Simulation summary

crystal & system & functional & remark & Cl-Hf separation at the saddle point (bond formed in the reaction) [Å] & Si-F separation at the saddle point (bond formed in the reaction) [Å] & interatomic Si-Cl distance in the activated complex (bond cleaved by the reaction) [Å] & interatomic F-Hf distance in the activated complex (bond cleaved by the reaction) [Å] & lower bound for the TS imaginary mode (magnitude) [cm-1] \\
\hline
fluorinated monoclinic HfO2(-111), with 18.3 F per nm² & ligand transfer F* + SiFCl3 → Cl* + SiF2Cl2, which hands Cl to a top Hf atom (originally bonded to 5 F and 3 O), 1.31 nm² cell & r2SCAN+rVV10 & the starting site has a lower form; the surface is metastable, as it has a lower form & 2.71 & 1.78 & 2.31 & 2.12 & 56 \\